Calculated properties

| compound | symmetry | theory | result |
|---|---|---|---|
| CoHfCl₆ | No. 15 | HSE06 | maximum absolute site-projected moment within Co spheres 2.68 μB |
| Ni₂FeGeO₆ | No. 1 | HSE06 | maximum absolute site-projected moment within Fe spheres 3.96 μB; maximum absolute site-projected moment within Ni spheres 1.67 μB; maximum absolute site-projected moment within O spheres 0.11 μB |
| Li3Ni2OsO6 | C2/m | HSE06 | maximum absolute site-projected moment within Ni spheres 1.67 μB; maximum absolute site-projected moment within Os spheres 1.49 μB |
| KMnBrCl₂ | No. 123 | HSE06 | maximum absolute site-projected moment within Mn spheres 4.44 μB |
| Rb₃Li₂HgF₈ | No. 164 | HSE06 | maximum absolute site-projected moment within Hg spheres 0.23 μB; maximum absolute site-projected moment within F spheres 0.11 μB |
| Mg₂MnWO₆ | No. 146 | HSE06 | maximum absolute site-projected moment within Mn spheres 4.11 μB |
| CoWTeO₆ | No. 18 | HSE06 | maximum absolute site-projected moment within Co spheres 2.63 μB |
| Sr₂FePuO₆ | No. 14 | HSE06 | maximum absolute site-projected moment within Fe spheres 4.03 μB; maximum absolute site-projected moment within Pu spheres 2.98 μB |